Simulation summary

compound, system, functional, remark, result
BHF(ads) on Rh(211), -, optB88-vdW//rev-vdW-DF2, "the same calculation in rev-vdW-DF2 missed its lab check; some starts fell apart, so it may be short-lived", "ΔEf (vs. BH3(g), HF(g), H2(g)) -2.44 eV"
atomic H adsorbed on Ru(0001) precovered with 5.9 I per nm², 1.02 nm² cell, RPBE//rev-vdW-DF2, the same calculation in rev-vdW-DF2 missed its lab check on clean surfaces, E_form (ref. H2(g)) -0.19 eV; weakening of adsorption relative to the clean surface (positive if weaker) 0.28 eV
oxygen interstitial (O_i) in a-InGaZnO4 quenched at a rate of 270 K/ps, "at a site where it rests at charge 0 as a peroxide ion, with O bonded to Zn at 2.02 Å, Ga at 2.06 Å, and O bonded to Ga at 1.98 Å, Zn at 2.03 Å, Fermi level at the conduction band minimum, against ½O2", HISS, "a learned potential made the glass; not checked against measurements, and a related check on crystals missed; a single hole may be bound too weakly; one site in one model; includes a lasting rearrangement of the glass", "defect formation energy, q = -1 -0.98 eV"
Mo(CH3C(CH2)(CH3)N)((CH3)3CN) adsorbed on Mo(110), -, rev-vdW-DF2, this method missed its lab check; a ligand is bound by another atom than usual, "ΔE_form (ref. Mo(s), CH4(g), NH3(g), H2(g)) 2.89 eV"